Computed values

At the MS2 level, the (0 1 0) facet of lithium tin bromide LiSnBr3 (space group P21/m) (t_film = 4.3 Å) (remark: doubtful: it includes the strain energy of another functional's geometry) shows a surface energy of 0.09 J/m2.